hexagonal gallium(III) nitride, oxygen incorporated on the nitrogen sublattice next to lithium incorporated on the gallium sublattice (ON–LiGa), charge 0, spin 1/2, about Cs symmetry
functional: r²SCAN on HSE06 geometries
combined contribution of all gallium atoms to the net spin magnetisation: -0.03 electrons
combined contribution of all lithium atoms to the net spin magnetisation: 0.02 electrons
combined contribution of all nitrogen atoms to the net spin magnetisation: 1.00 electrons
combined contribution of all oxygen atoms to the net spin magnetisation: 0.00 electrons

hydroxylated α-Al2O3(0001) with a bridging OH density of 15.3 nm⁻², band of the Si-O stretch of O bonded to two Al and Si (mixed with the bend of OH bonded to two Al; skeletal bend at Si bonded to three C and O; one mode per cell) at the reacting site before the step O-SiMe3* + AlMe3 → O-AlMe2* + SiMe4 (earlier: SiMe3(NMe2) binds at O-H and loses NMe2 as HNMe2), 1.4 nm² cell
functional: rev-vdW-DF2
remark: not checked against measurements
IR band intensity per simulation cell (electric field along the surface normal): 74 km/mol

Pd in Fm-3m, interstitial P, under 1 bar of P2, if no compound forms
functional: RPBE on rescaled r²SCAN geometries
remark: not checked against measurements; run without spin, though r2SCAN would give the crystal moments; beyond the dilute limit, so only a formal value
log₁₀ c_eq (dissolved P atoms per host atom, T = 100 °C): 19.6
log₁₀ c_eq (dissolved P atoms per host atom, T = 400 °C): 8.6
log₁₀ c_eq (dissolved P atoms per host atom, T = 800 °C): 3.6

Si_Ni substitutional defect in amorphous Ni50Ta50, mean over sites
functional: r2SCAN meta-GGA
remark: not checked against measurements; a learned potential made the glass; only 2 sites gave a value
E_sub (vs. bulk Si and bulk Ni): -0.87 eV

an O vacancy with added 2 H near the interface of amorphous SiO2 on β-Ga2O3(-201), 1.0 Å into the β-Ga2O3 from interface 1
functional: HSE06 hybrid DFT
remark: one site in one model; shallow levels aren't counted; the passivant doesn't stay bonded at the defect; includes a wider rearrangement of the stack; its depth differs with its charge
lowest-formation-energy charge state, E_F at VBM of β-Ga2O3: 4 e
stable charge state at E_F = CBM of β-Ga2O3: 0.00 e

amorphous SiO2 with 4.1 OH per nm², band of the C-C stretch of CH3 bonded to C (mixed with the rock of CH3 bonded to C; N-C stretch of CH3 bonded to N; the higher in wavenumber of 2 such; one mode per cell) at the reacting site after the step (O)2Hf(NEtMe)2* + H2O → (O)2Hf(NEtMe)(OH)* + HNEtMe (earlier: Hf(NEtMe)4 binds at O-H and loses NEtMe as HNEtMe, then the grafted group loses NEtMe as HNEtMe to another O-H), 1.5 nm² cell
functional: DFT (PBEsol)
remark: such values missed their lab check in r2SCAN+rVV10; one small patch, and a learned potential made the glass; the product may have lower forms
harmonic vibrational frequency: 1051 1/cm

rupture of the Si–N linkage of Si(NH2)3–NH2 (a molecular model of silicon nitride) on reaction with the F⁻ ion in water, 6 further explicit waters, etchant at 1 mol/L, associative path
functional: ωB97M-V/SMD//B3LYP-D4
remark: this method missed its lab check
ΔG(separated reactants → product complex) at 25 °C: -35.8 kJ mol⁻¹

N substituting for O near the interface of Al2O3 on Al0.25Ga0.75N(0001), 1.7 Å into the amorphous Al2O3 from interface 2, the N face, (000-1), of Al0.25Ga0.75N against Al2O3, at a site bonded to 3 Al
functional: HSE06 hybrid DFT
remark: one site in one model; includes a wider rearrangement of the stack; not converged with the cell's size; this method missed its lab check
effective electron correlation energy, U_eff, of the defect in charge state +1: -0.70 eV

gaseous GaMe2(OMe), name: methoxodimethylgallium
functional: G0W0@ωB97X-D3(BJ)//ωB97X-D3(BJ)
remark: not checked against measurements
binding energy of occupied level 8 counted down from the HOMO, degenerate levels counted once: 15.8 eV
binding energy of occupied level 9 counted down from the HOMO, degenerate levels counted once: 21.5 eV
binding energy of occupied level 10 counted down from the HOMO, degenerate levels counted once: 22.0 eV
binding energy of occupied level 11 counted down from the HOMO, degenerate levels counted once: 22.2 eV
binding energy of occupied level 12 counted down from the HOMO, degenerate levels counted once: 25.8 eV
binding energy of occupied level 13 counted down from the HOMO, degenerate levels counted once: 29.9 eV

non-crystalline In–Ga–Zn oxide with [In]:[Ga]:[Zn] = 2:1:3, O atom (bonded to 1 In, 1 Ga and 1 Zn; 2.71 Å from the defect) at interstitial H (charge -1; as H on metal; nearest metals Ga at 1.6 Å, Zn at 1.9 Å, Zn at 3.1 Å, In at 3.2 Å and In at 3.3 Å)
functional: r2SCAN meta-GGA
remark: not checked against measurements; a learned potential made the glass; usually not the lowest form at this charge; includes a lasting rearrangement of the glass; without the cell's charged background, about 0.2 eV higher per unit of positive charge; with the core hole its sign may differ
O 1s binding energy shift in the initial-state approximation, relative to the O mean in the pristine film: -0.38 eV
initial-state O 1s core-level shift (CLS) from the same atom's binding energy in the pristine structure: -0.15 eV

vitreous MgSiO3, reaction Mg-O + NH3 → Mg-NH2 + H-O of one molecule with one Mg-O bond, at one 2.09 Å bond picked as typical, with the attacked Mg bonded to 5 O, and the leaving O to 1 Si and 3 Mg at angles of 91°, 95° and 104° to the bond
functional: r²SCAN+rVV10
remark: a learned potential made the glass; other bonds change too; rough, as the saddle's unstable mode wasn't resolved; a higher saddle may lie on the way
zero-point correction to E_TS, with the free gas and the empty glass as reference: 0.13 eV

bare anatase TiO2(101), reaction Ti* + Hdmae(g) → Ti(dmae)* + H* (on O) (dmae = 2-dimethylaminoethoxide) at a top Ti atom (originally bonded to 5 O), 1.55 nm² cell
functional: HSE06-D3(BJ)//r²SCAN+rVV10
remark: not checked against measurements
reaction energy of the ligand's uptake: -2.02 eV

pre-reactive complex in the gas-phase insertion reaction of ScBr3 with SiF2 to give Sc(SiBrF2)Br2, singlet
functional: r²SCAN-D4//ωB97X-D3(BJ)
remark: not checked against measurements
ΔH(298 K) relative to separated reactants: -115.3 kJ mol⁻¹

amorphous indium zinc oxide with an atomic In:Zn ratio of 1:1, O atom (bonded to 2 In and 2 Zn at 2.00 to 2.21 Å), defect-free, quenched sample 5
functional: r2SCAN meta-GGA
remark: such values missed their lab check; a learned potential made the glass
NQCC C_Q for ¹⁷O: 1.26 MHz
electric-field-gradient (EFG) asymmetry η: 0.35

cubic Mo (molybdenum) in Im-3m, (100) cleavage through a layer of substitutional Nb on Mo sites, 2.52 Nb per nm² or 1 per 4 primitive cells of the plane, neutral cell, cut between atomic planes 1.58 Å apart
functional: r2SCAN meta-GGA
remark: not checked against measurements; may be of another magnetic state; r2SCAN probably overstates the clean faces' magnetism
change in rigid work of separation per Nb atom relative to the pure crystal: -0.27 eV
critical cleavage stress σ_c for rigid separation: 42.2 GPa
change in peak cohesive stress (σ_max − σ_max,pure)/σ_max,pure: -1.6 %

β-Si3N4(0001) functionalized with 6.0 NH2 and 6.0 NH per square nanometer, reaction N-H* + B(OMe)3 → N-B(OMe)2* + MeOH (first ligand exchange), 1.50 nm² cell
functional: r²SCAN+rVV10
remark: charges from the smooth valence density
q_Bader(reacting B) at the TS: 2.38 e
q_Bader(reacting O) at the TS: -1.28 e

pre-reactive complex for the protonolysis reaction Pt(CH3O)F5 + CH3OH → Pt(CH3O)2F4 + HF in the gas phase, triplet
functional: r²SCAN-D4//ωB97X-D3(BJ)
remark: not checked against measurements; a species has a lower, rearranged form; strong spin-orbit coupling is left out
ΔH(298 K) relative to separated reactants: -80.9 kJ mol⁻¹

reaction cyclo[CH2CH2CH2CHCHCH]* → chd* + H* on Al/Ru-terminated RuAl(110), chd: 1,3-cyclohexadiene
functional: optB88-vdW//rev-vdW-DF2
remark: the same calculation in rev-vdW-DF2 missed its lab check
E_TS − E_IS, with the adsorbed reactant as initial state: 0.24 eV

InGaZnO4 (IGZO), O recoil, layered, Ga/Zn-ordered structure, axes b < a < c, bonded to 2 Ga and 2 Zn, 182-atom cell at 0 K, kicked about 3° off [-100], 58° from pointing at a bonded neighbour, on a line that passes 0.5 Å from the Ga atom 3.9 Å ahead
functional: r²SCAN molecular dynamics
remark: not checked against measurements
stored energy E_stored of the relaxed displacement damage from a primary knock-on atom of 24.8 eV: 5.11 eV

gas-phase dissociation GaCl2(iPr-amd)⁺ → GaCl2 + iPr-amd⁺ (rearranged), iPr-amd: N,N'-diisopropylacetamidinato
functional: ωB97M-V//ωB97X-D3(BJ)
remark: not checked against measurements
ΔE_diss(0 K): 1.78 eV

O_i in the interfacial region of HfO2 on Si(001), 0.6 Å into the Si from interface 2, the lower (001) face of Si against HfO2, bonded to 2 Si at charge +2, bonded to 2 Si at charge 0
functional: HSE06 hybrid DFT
remark: one site in one model; this method missed its lab check
effective electron correlation energy, U_eff, of the defect in charge state +1: -1.40 eV

cubic ordered Mg0.25Zn0.75Se in P-43m, silicon incorporated on the magnesium sublattice (SiMg), an ordered alloy
functional: r2SCAN meta-GGA
remark: this charge state isn't settled
minimum Si–Se interatomic distance in charge state +1: 2.48 Å
Si off-site displacement, q = +1: 0.01 Å
minimum Si–Se interatomic distance in charge state 0: 2.46 Å
Si off-site displacement, q = 0: 1.54 Å

single interstitial Pt atom in a-Ta2N, relaxed from the largest voids, mean over sites
functional: RPBE on r²SCAN geometries
remark: not checked against measurements; a learned potential made the glass; an estimate, as the glass settled further at some sites
solution energy with respect to elemental bulk Pt: -0.74 eV

the first transition state in the aqueous cleavage of the Hf-N bond of Hf(OH)3-NHHf(OH)3 (a cluster model of the oxidised surface of a nitride of Hf) by HF with H3O⁺, 3 further explicit waters, etchant at 1 mol/L, its parts already together, a path on which the metal first binds the new group; at this point: Hf-F forms
functional: ωB97M-V/SMD//B3LYP-D4
Wiberg bond order between the central Hf and the leaving N: 0.55